DFT results

Co6PdPtNi (space group Cm, monoclinic) was studied in r2SCAN (remark: doubtful: it includes the strain energy of another functional's geometry), where its mixing energy relative to Co6Pt2Ni and Co6Pd2Ni in the C2/m structure equals -1.508 meV per atom.